vdW-DF-cx run on O2BrF (Cc) finished: volume = 14.6 Å³ per atom
r²SCAN run on ordered Zr₀.₂₅Ti₀.₇₅N (No. 221) finished: volume = 10.3 Å³ per atom
TASK run on cinnabar-type HgSe (P3221) finished: mean electron mass = 0.41 electron masses [expt.: HgSe (F-43m): electron mass 0.03 m_e (density-of-states)]
PET-MAD-S 1.6 (machine-learned potential) run on RbCl₂ (rubidium chloride) (No. 139), -1.5% biaxial strain parallel to (110) finished: volume = 34.2 Å³ per atom
PET-OMat-S (machine-learned potential) run on SrCuMnGe2 (C2) (remark: not the ground state) finished: bulk modulus = 57 GPa
r²SCAN run on Li2Lu2Pd2SnSi (R3m) finished: hole mass (harmonic mean over directions) = 0.212 m_e, shear modulus (Hill average) = 48.56 GPa, Young's modulus (Hill average) = 125.4 GPa, elastic constant C11 = 179.2 GPa, elastic constant C12 = 68.93 GPa
PET-OMat-S+D3(BJ) (machine-learned potential) run on C₅H₁₂Cl₂N₄OZn (No. 2), P = 1.5 GPa finished: lowest optical phonon at the zone centre (negative if imaginary) = 53.54 cm⁻¹
r2SCAN+D3(BJ) run on oxammite (C₂H₁₀N₂O₅) finished: mean electron mass = 1.79 electron masses
GGA-PBEsol run on LaAuCuGa2 (P4/nmm), +0.5% biaxial strain in the (001) plane finished: density of states within about 0.2 eV of the Fermi level = 0.590 states/eV per atom, mean in-plane stress, positive in tension = 0.621 GPa
SevenNet-l3i5 (machine-learned potential) run on LaAgO₃ (lanthanum silver oxide) (No. 40) (remark: without LO-TO splitting) finished: top optical phonon = 557 cm⁻¹
optPBE-vdW run on ordered TiRhGa₀.₅Al₀.₅ (No. 187) finished: density of states within about 0.2 eV of the Fermi level = 0.679 states/eV per atom
mBEEF run on intermetallic MoNi₄ (No. 87), +2% (110) biaxial strain, out-of-plane dimension fixed finished: density of states within about 0.2 eV of the Fermi level = 1.039 states/eV per atom
GGA-PBEsol run on Li2CaAg2P2 (R-3m), -0.8% biaxial strain in the (10-10) plane finished: volume = 16.7 Å³ per atom
GGA-PBEsol run on Hf₆Ga₂Si (hafnium gallium silicide) (No. 123) finished: density of states within about 0.2 eV of the Fermi level = 1.012 states/eV per atom
RPA@PBEsol run on intermetallic TiPd (No. 129) (remark: doubtful: it includes the strain energy of another functional's geometry) finished: energy of formation = -0.53 eV per atom
BLYP+SOC run on LiCe₂RuO₆ (lithium cerium ruthenium oxide) (No. 12) finished: density of states within about 0.2 eV of the Fermi level = 0.583 states/eV per atom, largest spin moment on one atom = 0.854 μB, largest orbital moment on one atom, in size = 0.072 μB
DSH run on ZnSnCl₆ (zinc tin chloride) (No. 148), -1.5% biaxial strain parallel to (0001) finished: theoretical smallest direct gap = 4.171 eV
HSE06 run on NaAlSe₂ (sodium aluminum selenide) (No. 164) finished: lowest optical phonon at the zone centre (negative if imaginary) = 124.5 cm⁻¹
HSE06 run on Gd3AlO (P-4m2), at 3 GPa finished: volume = 21.2 Å³ per atom
SCAN0 run on Ca2ZnNSb (P21/m), +1% biaxial strain in the (100) plane finished: theoretical band gap = 1.75 eV
SevenNet-0 (machine-learned potential) run on Sr₂B₂SiO₇ (No. 113) finished: elastic constant C44 = 66.28 GPa, Poisson's ratio (Hill average) = 0.264, longitudinal speed of sound in a polycrystal = 7.420 km/s, transverse speed of sound in a polycrystal = 4.202 km/s, elastic Debye temperature = 616.5 K
vdW-DF-C09 run on intermetallic Cu₂RhCo₄Ni (No. 123) finished: density of states within about 0.2 eV of the Fermi level = 1.343 states/eV per atom, spin polarisation near the Fermi level = -67.24 %, largest spin moment on one atom = 1.651 μB
rVV10 run on C14H4S12 (P-1), -3% biaxial strain in the (001) plane (remark: doubtful) finished: hole mass (harmonic mean over directions) = 1.465 m_e
rVV10 run on C₂₀H₈N₂S₄ (No. 4) finished: theoretical band gap = 1.54 eV
MGGAC run on lead tetrafluoride (No. 15) finished: theoretical smallest direct gap = 2.578 eV
GGA-PBEsol run on MnPtTe (manganese platinum telluride) (No. 160) finished: volume = 20.2 Å³ per atom
r2SCAN+D3(BJ) run on selenium(IV) oxide (No. 1) finished: bulk modulus = 23 GPa
vdW-DF run on Cd3ZnTe4 (C2/m) finished: density of states within about 0.2 eV of the Fermi level = 0.229 states/eV per atom
GGA-PBEsol run on intermetallic TaMoCo₄Al₂ (No. 123), -1.5% biaxial strain parallel to (001) finished: strain normal to the (001) plane = 2.329 %
BEEF-vdW run on YGaO3 (Pm-3m) finished: elastic constant C44 = 95.33 GPa, Poisson's ratio (Hill average) = 0.267, longitudinal speed of sound in a polycrystal = 7.227 km/s, transverse speed of sound in a polycrystal = 4.077 km/s, elastic Debye temperature = 600.8 K
GGA-PBEsol run on Pb₃HgTe₄ (lead mercury telluride) (No. 123) (remark: doubtful: the average over energy may be far from the value at the Fermi level itself, and can even change the other way) finished: density of states within about 0.2 eV of the Fermi level = 0.389 states/eV per atom
r²SCAN run on Ca4PtAg (C2/c), +0.8% biaxial strain in the (001) plane finished: lattice constant a = 9.503 Å, lattice constant b = 13.77 Å, lattice constant c = 6.708 Å, density = 4.226 g/cm³, mean distance to the nearest neighbour = 2.999 Å, shortest distance from Pt to its first shell of neighbours = 2.939 Å